Computed values

crystal, theory, result
hexagonal WN (0001) deposited on cubic Nb3Pt (111), r²SCAN+rVV10, work of separation 6.17 J/m²; shortest distance across 2.53 Å; contact potential 1.44 eV
orthorhombic Si2CN4 (100)/tetragonal Cu2CdSiTe4 (110) heterojunction, r²SCAN+rVV10 with HSE06 band edges, valence offset (film less substrate) -2.12 eV; conduction offset (film less substrate) 2.51 eV